{"formula": "gaseous Mo(iPrCp)2", "case": "name: bis(isopropylcyclopentadienyl)molybdenum", "xc": "r²SCAN-D4//ωB97X-D3(BJ)", "remark": "the singlet is spin-contaminated, so the true gap is probably about twice this", "singlet–triplet splitting ΔEST (singlet minus triplet, no ZPE) [eV]": 0.28}
{"formula": "dissociative electron capture by ZrF(OH)₂ in the gas phase giving ZrF(OH) + OH⁻", "xc": "B2GP-PLYP-D3(BJ)//ωB97X-D3(BJ)", "remark": "not checked against measurements; a ground state's spin is unsure", "thermodynamic threshold (T = 0 K) [eV]": 4.03}
{"formula": "Si₃N₄ (trisilicon tetranitride)", "case": "recoiling Si atom, structure: β-Si₃N₄, coordination: 4 N, cell: 182 atoms, temperature: 0 K, knock-on direction: approx. 3° off one of its bond axes heading toward that neighbor, angle from direction to a bonded neighbor: 3°, angle to c axis: 90°, impact parameter: 0.1 Å to N 1.7 Å ahead", "xc": "r²SCAN molecular dynamics", "remark": "not checked against measurements; from the kinematics of one head-on collision with a free atom", "threshold Xe ion energy for any lasting displacement damage [eV]": 37.2, "electron beam energy threshold for any lasting displacement damage [keV]": 226}
{"formula": "protonolysis reaction MoF₆(g) + N₂H₄(g) → Mo(NH₂NH)F₅(g) + HF(g)", "xc": "ωB97M-V//ωB97X-D3(BJ)", "remark": "this method missed its lab check on activation energies", "enthalpy of the singlet transition state relative to the separated reactants at 298 K [kJ mol⁻¹]": 29.1}